DFT results

WC run on MgPb₃Se₄ (No. 215) finished: calculated E_g^dir = 0.864 eV